[SevenNet-0 (machine-learned potential)] TaVGe4 (Pmc21, no. 26), uniaxial strain ∥ [001]: +2%: mean atomic volume = 16.4 Å³/atom
[HSE06@PBE] SnBaK2O4 (C2/m, no. 12), under biaxial strain of +2.4% in the (100) plane: calculated Eg = 3.14 eV